First-principles data

Compound & Symmetry & Case & Method & Remark & Result & experiment \\
\hline
CaAgCu4 & F-43m, No. 216 & Na atom occupying a Ca lattice site, 1-in-4 replacement & MACE-MPA-0 (machine-learned potential) & - & substitution energy E_sub 1.17 eV & - \\
Ca2LaRh & Cmcm & (110) surface, 3.7 Å film & r2SCAN & - & work function φ 2.48 eV & - \\
(100)-oriented SrIr2Si2 surface & I4/mmm, No. 139 & thickness t = 12.3 Å & HSE06 & - & computed energy band gap 0.00 eV & - \\
BaB2HfO6 & R-3, No. 148 & Bi atom occupying a Hf lattice site, 1-in-4 replacement & r2SCAN & - & lattice parameter a 5.165 Å; c-axis lattice parameter 17.28 Å; average nearest-neighbor distance at the 6-coordinate dopant site 2.219 Å; change in average atomic volume 2.870 % & - \\
Ge2Bi2Se5 & P-3m1 & - & rev-vdW-DF2 & - & hole effective mass (harmonic mean over directions) 0.149 mₑ & - \\
VNICl3 & P-1 & sheet, 1 layer & HISS & - & computed energy band gap 3.15 eV & - \\
V2Pt2SSe7 & Pm, No. 6 & - & r²SCAN+D3(BJ) & - & lattice parameter a 5.909 Å; cell length b 3.575 Å; c-axis lattice parameter 11.91 Å & - \\
(10-10)-oriented LuCuAl surface & P-62m, No. 189 & thickness t = 18.1 Å & r²SCAN+SOC & doubtful & DOS near EF (about ±0.2 eV) 0.505 states/eV per atom & - \\
La2Pd5Zn2 & P4/mmm & Sr substituting for La (16-fold site), 1 in 8 & PBEsol & - & DOS near EF (about ±0.4 eV) 0.398 states/eV per atom & - \\
MgRh2In & P4/mmm, No. 123 & neutral vacancy on the Mg sublattice, calculated in a cell of 32 atoms & r2SCAN & - & DOS near EF (about ±0.4 eV) 0.432 states/eV per atom & - \\
Y2Ge3 & Immm, No. 71 & - & PBEsol & - & ΘD (elastic) 344.6 K & - \\
LaCuAlSi2 & I-4m2, No. 119 & - & r2SCAN & - & formation energy -0.51 eV/atom & - \\
W2N3 & P63/mmc, No. 194 & sheet, 1L & HSE06+D3(BJ) & doubtful: it includes the strain energy of another functional's geometry & formation energy 0.08 eV/atom & - \\
SbTeI & C2/m & Br substituting for Te, 1 in 12 & optPBE-vdW & - & computed largest energy gap near the Fermi level 0.663 eV; computed HOMO-LUMO gap 0.000 eV & undoped SbTeI (phase not stated): optical gap = 1.28 eV (in the basal plane, E perpendicular to c) \\
KBiO3 & Pn-3, No. 201 & neutral vacancy on the O sublattice (2-fold site), 60-atom supercell, elemental reference states & HSE06 & doubtful: it includes the strain energy of another functional's geometry & ΔEf 1.75 eV & - \\
NaBaAgSnSe4 & I-4 & (100) surface, 7.4 Å film & N12-SX & - & E_vac − E_CBM 3.25 eV & - \\
Cs2Ga2P2O & C2/m, No. 12 & - & r2SCAN & - & hole effective mass (harmonic mean over directions) 1.716 mₑ; VRH shear modulus G 23.16 GPa; VRH Young's modulus 56.70 GPa; ν (Hill average) 0.224; speed of sound (longitudinal, polycrystalline) 3.779 km/s; aggregate shear-wave velocity VS 2.253 km/s & - \\
VCo3 & Pm-3m, No. 221 & W atom occupying a Co lattice site, 1-in-24 replacement & r2SCAN & - & lattice parameter a 3.501 Å; average nearest-neighbor distance at the 12-coordinate dopant site 2.537 Å; change in average atomic volume 2.206 % & - \\
(010)-oriented LaAuS2 surface & C2/m, No. 12 & thickness t = 6.9 Å & HSE03 & - & E_vac − E_CBM 3.13 eV & - \\
(010)-oriented wolframite-type GaTaO4 surface & - & thickness t = 16.7 Å & HISS+SOC & - & computed Eg^dir 5.842 eV & - \\
(010)-oriented AuAsTe4 surface & C2/m, No. 12 & thickness t = 4.2 Å & r²SCAN+SOC & - & work function φ 4.26 eV & - \\
BaIn4Ge2 & P42/mnm, No. 136 & - & PET-OMat-S (machine-learned potential) & - & formation energy -0.20 eV/atom & - \\
Sc2Pt2Ga & - & (100) film, about 8 Å thick (on the ordered crystal's own axes), with Al for the outermost Ga & HSE12s+SOC & - & work function φ 4.27 eV & - \\
RbMo3Se3 & P63/m & (0001) surface, 11.2 Å film & r2SCAN & - & work function φ 4.34 eV & - \\
CuAu-type CuInS2 & - & - & B3LYP & - & strong-absorption onset (α = 10 μm⁻¹) 2.741 eV; reflectance at 589 nm 21.14 %; real part of the complex refractive index at 589 nm 2.651; 589 nm extinction coefficient 0.340; real part of the complex refractive index at 193 nm 2.544; 193 nm extinction coefficient 1.521 & CuInS2 (chalcopyrite, I-42d): refractive index = 2.6 \\
(110)-oriented FeN4 surface & P-1, No. 2 & thickness t = 3.6 Å & PBEsol+SOC & - & total magnetic moment per atom 0.40 Bohr magnetons per atom & - \\
(100)-oriented LaRhPdGa2 surface & P4/nmm, No. 129 & thickness t = 4.3 Å & r2SCAN & - & work function φ 2.71 eV & - \\
(110)-oriented Zr2NbRh surface & P4/mmm, No. 123 & thickness t = 11.6 Å & HSE06 & - & DOS near EF (about ±0.2 eV) 0.865 states/eV per atom & - \\
Cd6ZnS7 & I-4m2, No. 119 & neutral vacancy on the S sublattice (site 3 of 4), calculated in a cell of 28 atoms & HSE06 & - & mean outward displacement of first-shell atoms from the defect site -0.234 Å; maximum displacement of a host atom from its unrelaxed position 0.792 Å & - \\
KBaMo6Te6 & P-6, No. 174 & - & r²SCAN-L & doubtful & DOS near EF (about ±0.4 eV) 0.301 states/eV per atom & - \\
RuCo4Cu9 & P-6m2, No. 187 & Rh atom occupying a Co lattice site (site 1 of 2), Rh doping level: 25% & PBEsol & - & lattice parameter a 2.534 Å; c-axis lattice parameter 29.23 Å; average nearest-neighbor distance at the 12-coordinate dopant site 2.583 Å; change in average atomic volume 2.639 % & - \\
Ag4Cu3Al & R3m, No. 160 & - & PBEsol & - & lowest zone-center optical phonon frequency (negative if imaginary) 34.77 cm^-1 & - \\